BaCaTi2O6 (space group Fm-3m), on the lattice of BaSrTi2O6
functional: PBEsol
remark: doubtful
hole eff. mass (directional harmonic avg.): 1.150 mₑ

ordered Mg0.2Zn0.8S0.8Se0.2 (space group R3m), +2.4% biaxial strain parallel to (0001)
functional: PBEsol
hole eff. mass (directional harmonic avg.): 0.419 mₑ
strain energy: 9.416 meV/atom
average in-plane normal stress (+ tensile, − compressive): 3.104 GPa

SnZnO2 (space group P4mm)
functional: LDA
remark: doubtful
hole eff. mass (directional harmonic avg.): 1.062 mₑ

barium zirconium lead oxide Ba2ZrPbO6 (space group Fm-3m)
functional: PBE
remark: doubtful
hole eff. mass (directional harmonic avg.): 1.294 mₑ

ordered Sc0.6Al0.4N (space group R-3m), +0.8% biaxial strain parallel to (0001)
functional: PBE
hole eff. mass (directional harmonic avg.): 0.446 mₑ
strain energy: 2.001 meV/atom
average in-plane normal stress (+ tensile, − compressive): 4.050 GPa

InAlBN3 (space group P3m1)
functional: LDA
remark: doubtful
hole eff. mass (directional harmonic avg.): 0.578 mₑ

magnesium oxide MgO (space group Fm-3m), uniaxial [110] strain of -1.5%
functional: PBE
hole eff. mass (directional harmonic avg.): 0.847 mₑ
strain energy: 2.092 meV/atom
uniaxial stress σ (positive in tension): -4.710 GPa

Cd7S6Se (space group R3m)
functional: PBE
hole eff. mass (directional harmonic avg.): 0.367 mₑ

ordered Hf0.5Zr0.25Ti0.25O2 (space group Cm), -3% biaxial strain in (010), no Poisson relaxation
functional: r2SCAN
hole eff. mass (directional harmonic avg.): 2.486 mₑ
strain energy: 37.70 meV/atom
average in-plane normal stress (+ tensile, − compressive): -15.71 GPa

rhombohedral Al4C3 (space group R-3m), uniaxial [1-100] strain of +1.2%
functional: PBE
hole eff. mass (directional harmonic avg.): 0.699 mₑ
strain energy: 1.397 meV/atom
uniaxial stress σ (positive in tension): 3.217 GPa

Li2TiSiO5 (space group P4/nmm)
functional: PBEsol
hole eff. mass (directional harmonic avg.): 1.497 mₑ

GaAl5P3As3 (space group P3m1), +2% biaxial strain in (0001), no Poisson relaxation
functional: PBEsol+D3(BJ)
hole eff. mass (directional harmonic avg.): 0.271 mₑ
strain energy: 10.25 meV/atom
average in-plane normal stress (+ tensile, − compressive): 3.762 GPa

Al3N2P (space group Amm2)
functional: PBE+D3(BJ)
remark: doubtful
hole eff. mass (directional harmonic avg.): 0.461 mₑ

ordered TlInI0.5Cl0.5Br (space group P4mm)
functional: LAK
hole eff. mass (directional harmonic avg.): 0.481 mₑ

ordered SnS1.25Se0.75 (space group Cm), -1% biaxial strain parallel to (001)
functional: PBEsol
remark: doubtful
hole eff. mass (directional harmonic avg.): 0.560 mₑ

tin cadmium oxide SnCdO2 (space group Cm), at the lattice parameters of SnZnO2
functional: PBE+D3(BJ)
hole eff. mass (directional harmonic avg.): 0.359 mₑ

ZrSSe, sheet
functional: vdW-DF-C09
remark: doubtful
hole eff. mass (directional harmonic avg.): 1.728 mₑ

Ta3VN4O4 (space group Cm), on the lattice of Ta3NbN4O4
functional: LDA+U
remark: doubtful
hole eff. mass (directional harmonic avg.): 1.417 mₑ

titanium oxide TiO2 (space group P4_2/nmc)
functional: PBEsol
remark: doubtful
hole eff. mass (directional harmonic avg.): 1.108 mₑ
expt.: TiO2 (anatase, I41/amd): hole mass 0.8 m_e

PbBiFeTiO6 (space group Imm2)
functional: r2SCAN
hole eff. mass (directional harmonic avg.): 0.546 mₑ
maximum spin magnetic moment on a single atom: 4.022 μ_B

strontium hafnium lead oxide Sr3HfPb2O9 (space group Cmmm)
functional: r2SCAN
remark: doubtful
hole eff. mass (directional harmonic avg.): 1.308 mₑ

ordered Ge1.5Si1.5N4 (space group P-6), -2% biaxial strain parallel to (0001)
functional: LAK
hole eff. mass (directional harmonic avg.): 1.320 mₑ

In3AlAs3Sb (space group Pmm2)
functional: r²SCAN+rVV10
hole eff. mass (directional harmonic avg.): 0.084 mₑ

GeSc2Te4 (space group I-4m2)
functional: PBE
remark: doubtful: the gap is so narrow that the bands may be inverted
hole eff. mass (directional harmonic avg.): 0.229 mₑ

ordered Ge0.25Si0.75 (space group P3m1)
functional: AM05
hole eff. mass (directional harmonic avg.): 0.206 mₑ

zinc-blende ZnS (space group F-43m), +1.6% biaxial strain in the (001) plane
functional: LDA
hole eff. mass (directional harmonic avg.): 0.342 mₑ
strain energy: 2.770 meV/atom
expt.: unstrained ZnS (zincblende, F-43m): hole mass 0.59 m_e (300 K)

alpha-SnCN2H5I3 (space group Amm2), uniaxial [010] strain of +3%
functional: mBJ
hole eff. mass (directional harmonic avg.): 0.142 mₑ

lanthanum zirconium oxide La2Zr2O7 (space group Fd-3m), uniaxial [001] strain of -0.8%
functional: SCAN
hole eff. mass (directional harmonic avg.): 0.848 mₑ

ordered CsGeCl2.5Br0.5 (space group Cmmm)
functional: AM05
hole eff. mass (directional harmonic avg.): 0.059 mₑ

scandium cadmium tin oxide Sc2Cd3SnO8 (space group Cm), uniaxial [001] strain of +2%
functional: r2SCAN
hole eff. mass (directional harmonic avg.): 3.812 mₑ
strain energy: 1.612 meV/atom
uniaxial stress σ (positive in tension): 2.034 GPa

K2PbSnICl5 (space group Pmmm)
functional: PBE
hole eff. mass (directional harmonic avg.): 0.145 mₑ

ordered NaBr0.75Cl0.25 (space group Pm-3m), +1% biaxial strain parallel to (001)
functional: SCAN
hole eff. mass (directional harmonic avg.): 1.085 mₑ
strain energy: 0.114 meV/atom
average in-plane normal stress (+ tensile, − compressive): 0.337 GPa